r2SCAN on HSE06 geometries run on α-quartz silica, B_Si-N_O, charge -1, spin 1/2, about C1 symmetry, nucleus: N with 1 B at 1.53 Å and 1 Si at 1.69 Å, part of the defect and with the most spin finished: ¹⁴N nuclear quadrupole coupling constant = 5.67 MHz, Voronoi atomic spin population ρ = 0.864 electrons